Computed values

Task: estimate the rev-vdW-DF2 result for the band of the O-H stretch of weakly hydrogen-bonded OH bonded to Si (2 modes per cell) at the reacting site before the step O-H* + SiMe2(NMe2)2 → O-SiMe(NMe2)2* + CH4 on α-cristobalite SiO2(101) with 4.9 single silanols per nm² (1.6 nm² cell) (remark: such values missed their lab check in r2SCAN+rVV10).
Answer: intensity-weighted mean harmonic frequency 3539 cm-1

Task: estimate the rev-vdW-DF2 result for the band of the wag of BH2 bonded to Si (one mode per cell) at the reacting site after the step BH3(g) → BH2* + H* (at two bonded surface atoms (bare Si and bare Si)) on H-terminated Si(110) (apart from the reaction site) (in-plane cell area of 1.3 nm²) (remark: the product may have lower forms).
Answer: harmonic normal-mode frequency 839 cm-1

Task: estimate the PBEsol at r2SCAN's lattice result for O on N's site next to a vacancy of Si in beta-Si3N4 (P63/m) (charge -3, Cs symmetry, local vibrational mode: the only one found about its light atoms, in a phonon gap) (remark: its lab check passed, but had no case like this; further local modes may be missing; may lie within the host's longitudinal optical band).
Answer: mode frequency (harmonic) 747 cm-1

Task: estimate the HSE06 at r2SCAN's lattice result for a nitrogen dopant on an oxygen site next to a strontium dopant on a hafnium site (N$_{\mathrm{O}}$–Sr$_{\mathrm{Hf}}$) in baddeleyite-type hafnium oxide (charge +3, at a 3-fold site of O, C1 symmetry, local vibrational mode: the highest of 2, mainly a stretch of O-N) (remark: its lab check passed, but had no case like this).
Answer: mode frequency (harmonic) 1429 cm-1